Simulation summary

## BaCa2P2 (space group P-3m1), [11-20] axis strained uniaxially by +1.5%
PBEsol results
remark: without LO-TO splitting
highest optical phonon frequency at Γ: 243 cm⁻¹

## Li2BeSnSe4 (space group I-4)
HSE06 results
theoretical Eg: 2.8 eV

## Lu2CN2O2 (space group P63/mmc), on the lattice of Y2CN2O2
DD-RSH-CAM results
theoretical Eg: 6.1 eV

## Nb6RhPt (space group Pm-3)
LDA results
B0: 233 GPa

## InP3Sb4 (space group Cm), constrained to the InB3Sb4 lattice
r2SCAN results
theoretical Eg: 0.0 eV

## NaMgAs (space group P4/nmm)
PBEsol results
max. Γ phonon freq. (computed cell): 309.8 cm⁻¹

## TiTeSe2S2 (space group P-1), +3.6% biaxial strain in the (100) plane, other dimensions held
rVV10 results
remark: without LO-TO splitting
highest optical phonon frequency at Γ: 276 cm⁻¹

## Na2Li2CaP2 (space group R-3m)
PBEsol results
static dielectric constant: 16

## WPt5 (space group R32)
r2SCAN results
formation energy per atom: -0.2 eV atom⁻¹

## Sr5Ca3N4Se (space group Cm)
r2SCAN results
mean atomic volume: 26 Å³/atom

## ordered Cd0.8Zn0.2S (space group I-4m2)
HSE06 results
theoretical Eg: 2.2 eV

## ordered Mg0.75Zn0.25Au (space group P4/mmm)
PET-MAD-S 1.6 (machine-learned potential) results
elastic modulus C44: 48.96 GPa
Poisson's ratio (Hill): 0.352
longitudinal acoustic velocity (polycrystalline average): 3.212 km/s
transverse wave speed cT in a polycrystalline solid: 1.535 km/s
Debye temperature from elastic constants: 199.4 K

## TiRuTe (space group F-43m)
HSE12 results
theoretical smallest valence-to-conduction band gap at the same k-point: 2.163 eV

## Cu2Sb-type MnAlGe (space group P4/nmm), [001] axis strained uniaxially by -2%
PBEsol+DMFT results
largest persistent d-electron local moment in the paramagnet: 2.011 μ_B
largest equal-time local magnetic moment of any d shell: 2.621 μ_B

## TaTiCN (space group R3m)
rev-vdW-DF2 results
mean atomic volume: 10 Å³/atom

## BaPt2Au4 (space group I4/mmm)
r2SCAN results
bulk resistivity at room temperature: 29 micro-ohm cm